Compound & Space group & Functional & Result \\
\hline
PdSi5P4 & I-4 & r2SCAN+rVV10 & lowest optical phonon frequency 119 cm-1; maximum phonon frequency ω_max at Γ (with NAC) 521 cm-1 \\
CsAu3Zn4 & No. 123 & DFT (r2SCAN) & mean atomic volume 23.9 Å^3/atom \\